{"compound": "CrPt6Sn", "space_group": "P4/mmm", "method": "rVV10", "mean atomic volume [A^3/atom]": 16.5}
{"compound": "rhombohedral CsRbO₈BrCl", "space_group": "R3m", "method": "HSE", "computed band-gap energy [eV]": 5.86}
{"compound": "rhombohedral Sr₂SbI", "space_group": "R-3m", "method": "GGA-PBEsol", "frequency of the lowest Γ-point optical mode (negative values denote imaginary frequencies) [cm-1]": 53.07}
{"compound": "orthorhombic manganese monoboride", "space_group": "Cmcm", "system": "+2% (001) biaxial strain", "method": "HISS", "average DOS within approximately ±0.2 eV of the Fermi level [states/eV per atom]": 0.240, "spin polarisation near the Fermi level [%]": -22.77, "largest on-site spin moment [μB]": 2.990}